Computed values

Formula	Symmetry	System	Method	Remark	Result
single Pb atom on unsupported graphene with a six-carbon pore, one hexagon in size, whose 6 pore-edge atoms are substituted by N	-	where it lands	r2SCAN+rVV10	-	Bader effective charge of Pb, positive for electron loss 1.13 e; Hirshfeld moment on Pb 0.42 μ_B; total magnetisation 1.03 μ_B; shortest Pb–N interatomic distance 2.63 Å
hcp Co	P63/mmc	Va_Co–Sn_Co complex, in the lowest form on its migration path	DFT (PBEsol)	a rival form or path lies close; the same calculation in RPBE missed its lab check	relaxation volume 4.1 Å³
amorphous InGaZnO4 (cooled at 3 K/ps)	-	O atom (neighbours Ga at 1.87 Å (which has 4 O), Ga at 1.98 Å (5 O), In at 2.16 Å (5 O); 2.53 Å from the defect) at interstitial H (charge 0; as H on metal; nearest metals In at 2.0 Å, Ga at 2.1 Å, Ga at 2.7 Å, Ga at 2.7 Å and In at 2.8 Å)	LAK on r2SCAN geometries	a learned potential made the glass; the structure isn't a minimum in HSE06; this form is never the stable one in HSE06	A_iso(¹⁷O) -14.3 MHz; oxygen-17 principal hyperfine parameter A of smallest magnitude 0.1 MHz; ¹⁷O hyperfine principal value (intermediate in magnitude) 0.7 MHz; ¹⁷O HFC tensor principal value of greatest magnitude -43.8 MHz
CF3 adsorbed on bare Ru(0001)	-	coverage 0.99 per nm², intact	rev-vdW-DF2	the same calculation in r2SCAN+rVV10 missed its lab check	electronic adsorption energy ΔE_ads, exothermic negative -2.27 eV
amorphous In-Ga-Zn oxide (In:Ga:Zn = 10:1:1)	-	O atom (bonded to 3 In at 2.09 to 2.21 Å), defect-free, quenched sample 3	LAK on r2SCAN geometries	such values missed their lab check; a learned potential made the glass	¹⁷O NMR quadrupolar coupling parameter C_Q -3.96 MHz
gaseous RuH2	-	name: ruthenium dihydride	ωB97M-V//ωB97X-D3(BJ)	-	energy of the rearranged cation relative to the cation at the neutral geometry -1.09 eV
clean α-Al2O3(0001)	-	Cl atom (in CH3Cl2Si; bonded to Si) of reacted SiMeCl3 (split into CH3Cl2Si (on Al and O) and Cl (on Al)), coverage 0.73 per nm²	PBEsol ΔSCF on r2SCAN+rVV10 geometries	not checked against measurements; other products may be lower	core-level Cl 2p3/2 binding-energy shift (relative to Cl bonded to Si in gaseous SiMeCl3) -1.34 eV
intermediate in the aqueous cleavage of the Si-C bond of SiF3-CH3 (a cluster model of a low-k organosilicate) by HF2⁻	-	1 further explicit water, etchant at 1 mol/L, associative path; at this point: adduct	B3LYP-D4/C-PCM	-	Si–C(leaving group) distance 1.861 Å
triclinic PbPt2O4	P-1	r2SCAN structure, axes a < b < c	r2SCAN + SOC	-	ρλ (constant λ, from direction-averaged σ) 35.4 ×10⁻¹⁶ Ω m²
gas-phase reaction cyclo[CHCHCHCHCHCHCHCH] → cyclo[CCHCHCCHCHCHCH] + H2	-	-	transition-state theory on ωB97M(2)//PBE0-D3(BJ) with Lindemann falloff	the same calculation in ωB97M-V missed its lab check on main-group rates	lg(k/s⁻¹) at 300 °C in 100 Pa of N2 -29.8
gaseous IrHCl	-	name: chlorohydridoiridium	ωB97X-D3(BJ)	-	distance between Ir and H 1.541 Å; distance between Ir and Cl 2.200 Å; chlorine–iridium–hydrogen angle 103 deg
gaseous Ni(CO)3(PMe3)	-	name: tricarbonyl(trimethylphosphine)nickel	ωB97X-D3(BJ)	-	charge on the Ni atom from Hirshfeld population analysis (HPA) -0.13 e; Hirshfeld charge per carbonyl ligand -0.04 e; Hirshfeld charge on the trimethylphosphine ligand 0.25 e
isolated Kr⁰–Cs⁰ atom pair	-	lowest electronic state found, classical scattering by the repulsive part of the potential, by centre-of-mass energy	scalar-relativistic MP2	not checked against measurements	diffusion cross section at 100 eV 6.16 Å²; diffusion cross section at 300 eV 3.60 Å²; diffusion cross section at 1000 eV 1.88 Å²; diffusion cross section at 3000 eV 0.982 Å²
gaseous InMe2(iBu)	-	name: isobutyldimethylindium	binary-encounter-Bethe (BEB) theory on Hartree-Fock orbitals with an ωB97M-V threshold	not checked against measurements	total electron impact ionisation cross-section at 70 eV 21.0 Å²; total electron impact ionisation cross-section at 100 eV 20.5 Å²; total electron impact ionisation cross-section at 200 eV 16.3 Å²; total electron impact ionisation cross-section at 500 eV 9.66 Å²; total electron impact ionisation cross-section at 1000 eV 5.89 Å²
isolated Ru⁰–I⁰ atom pair	-	lowest electronic state found, head-on collision, by centre-of-mass energy	scalar-relativistic ωB97M-V	not checked against measurements	apsis of the collision at 1 eV 1.961 Å; apsis of the collision at 3 eV 1.882 Å; apsis of the collision at 10 eV 1.717 Å; apsis of the collision at 30 eV 1.504 Å; apsis of the collision at 100 eV 1.231 Å; apsis of the collision at 300 eV 0.973 Å
gaseous Ru(OMe)	-	name: methoxoruthenium	ωB97M-V//ωB97X-D3(BJ)	not checked against measurements; unsure, as CCSD(T) disagrees; not a one-electron transition, so may not be a spectrum's first strong band	E(neutral) − E(anion) with both at the neutral equilibrium geometry 0.64 eV
Si on Ti's site in a stack of orthorhombic Hf0.5Zr0.5O2 between TiN(111) electrodes with 5.6 more O per nm²	-	in the electrode's outer plane at interface 1, at a site bonded to 3 N + 3 O, 6.3×10¹³ per cm²	hybrid DFT (HSE06)	one site in one model; run without spin	Bader effective charge of the Si atom (negative = electrons gained) 3.10 e
bilayer-stepped 4H-SiC(0001), otherwise H-saturated	-	reaction SiH2Cl2(g) → SiHCl2* + H* (dissociative adsorption; SiHCl2 goes to the C atom and H to the Si atom) at an atom of a step's edge and a top atom bonded to it (bare C and bare Si), 2.62 nm² cell	transition-state theory on RPBE//r2SCAN+rVV10	r2SCAN+rVV10 missed its lab check on barriers	base-10 logarithm of the per-site rate (s⁻¹, per free site) of barrier crossing from the gas at 1 Torr and 1100 °C -0.5; base-10 logarithm of the per-site rate (s⁻¹, per free site) of barrier crossing from the gas at 1 Torr and 1350 °C -0.2; base-10 logarithm of the per-site rate (s⁻¹, per free site) of barrier crossing from the gas at 1 Torr and 1600 °C 0.1
a-SiO2 (4.1 OH/nm²)	-	reaction O-H* + Si2H6 → O-SiH2(SiH3)* + H2, 1.45 nm² cell, gas at 10 Pa	transition-state theory on r2SCAN+rVV10	this method missed its lab check on sticking probabilities; one patch of a glass that a learned potential made; the slab has a lower form	log10 of the site-normalized net reaction rate in s⁻¹ at 150 °C, with competing channels neglected -11.9; log10 of the site-normalized net reaction rate in s⁻¹ at 250 °C, with competing channels neglected -9.7; log10 of the site-normalized net reaction rate in s⁻¹ at 350 °C, with competing channels neglected -8.2; log10 of the site-normalized net reaction rate in s⁻¹ at 450 °C, with competing channels neglected -7.1
pristine (111) facet of Cu	-	ordered monolayer of the alkyne C10H18 (R-C≡CH → RCC* + ½ H2, R = octyl)	r2SCAN+rVV10 on rev-vdW-DF2 geometries	this kind of calculation missed its lab check	grafting density giving the lowest per-molecule energy (of 3.64, 4.55 and 5.21) 3.64 molecules/nm²
amorphous 2:3:1 indium-gallium-zinc oxide	-	O atom (bonded to 2 In and 1 Ga; 3.86 Å from the defect) at an O vacancy (charge 0; the missing O was bonded to 2 In, 1 Ga and 1 Zn; nearest metals Ga at 1.6 Å, In at 1.7 Å, Zn at 2.1 Å, In at 2.5 Å and In at 3.5 Å)	DFT (r2SCAN)	such values missed their lab check; a learned potential made the glass	¹⁷O NMR quadrupolar coupling parameter C_Q 5.17 MHz; quadrupole asymmetry parameter η 0.28
nitrogen substituting for oxygen in amorphous indium gallium oxide with In:Ga = 1:5	-	at an O site originally bonded to Ga at 1.87 Å, Ga at 1.94 Å, In at 2.16 Å	hybrid DFT (HSE06)	a learned potential made the glass; not checked against measurements, and a related check on crystals missed; a single hole may be bound too weakly; one site in one model; includes a lasting rearrangement of the glass	effective two-electron correlation energy (U_eff) -0.39 eV
a-Ta2O5 (4.7 OH/nm²)	-	reaction O-H* + Hf(MeCp)2Me(OMe) → O-Hf(MeCp)2Me* + MeOH (Hf(MeCp)2Me(OMe) = methoxo(methyl)bis(methylcyclopentadienyl)hafnium), 1.27 nm² cell	ωB97M-V//r2SCAN+rVV10	not checked against measurements; one patch of a glass that a learned potential made; the slab has a lower form	reaction energy with the products still adsorbed, referenced to the separated reactants -1.52 eV; ΔEr for non-interacting reactants going to non-interacting products -1.34 eV; desorption energy of the gaseous by-product 0.18 eV
RP-phase Sr2TiO4 with 1 Ca_Sr per 4 f.u.	-	stress-free, space group Cm, the ideal Ruddlesden-Popper cell's axes a ≤ b	DFT-LDA	the same calculation in PBEsol on the r2SCAN+rVV10 structure missed its lab check	a-axis high-frequency permittivity ε∞ 5.15; electronic dielectric constant ε∞ along b 5.14; ε∞ along c 4.85
CHOH adsorbed on Rh(211) precovered with 1.7 hfac per nm²	-	1.78 nm² cell, hfac: hexafluoroacetylacetonate	optB88-vdW//rev-vdW-DF2	the same calculation in rev-vdW-DF2 missed its lab check on clean surfaces; the search may have missed a lower arrangement of the layer	formation energy referenced to gas-phase CH4, H2O and H2 0.79 eV
gas-phase dissociative ionization e⁻ + GaMe(OiPr) → GaMe + OiPr⁺ (rearranged) + 2 e⁻	-	-	r2SCAN-D4//ωB97X-D3(BJ)	not checked against measurements	thermodynamic threshold (T = 0 K) 8.12 eV
HfO2	Pca21	Ti on Hf's site	r2SCAN with HSE06 band edges	less sure for a partly filled d or f shell; the host's gap may be too narrow; this method missed its lab check	acceptor ionization energy (0/-1) 3.95 eV; (0/-1) CTL below the CBM 2.13 eV; (-1/-2) CTL above the VBM 4.97 eV; (-1/-2) CTL below the CBM 1.11 eV
monoclinic WO3	P21/c	In_W center	DFT (r2SCAN)	this charge state isn't settled	In site-projected magnetic moment inside the PAW augmentation sphere, defect charge 0 -0.01 μ_B
aqueous cleavage of the Si-Si bond of SiH(OH)-SiH2 in the ring SiH(OH)(SiH2)3 (a cluster model of amorphous silicon) by F⁻	-	3 further explicit waters, etchant at 1 mol/L, associative path	r2SCAN-D4/SMD//B3LYP-D4	this method missed its lab check; in ωB97M-V/SMD it lies below a neighboring minimum, so is no barrier from that side	relative Gibbs energy of TS2 (Si-Si cleavage, 25 °C, separated reactants = 0) 14.6 kJ/mol
gas-phase dissociative ionization e⁻ + CoMe(CO) → CoMe + CO⁺ + 2 e⁻	-	-	CCSD(T)//ωB97X-D3(BJ)	not checked against measurements; spin-contaminated	thermodynamic threshold (T = 0 K) 15.58 eV
gas-phase ion-pair formation e⁻ + GaH(OMe) → GaH⁺ + OCH3⁻ + e⁻	-	-	r2SCAN-D4//ωB97X-D3(BJ)	not checked against measurements	thermodynamic threshold (T = 0 K) 9.36 eV
zinc blende Al0.75Sc0.25N doped with Zr on 12.5% of cation sites, charge-compensated by cation vacancies on 4.17% of cation sites	-	stress-free, one quasi-random Al28Sc12Zr6N48 cell	DFT (r2SCAN)	not checked against measurements	E − Ewz 155.4 meV per formula unit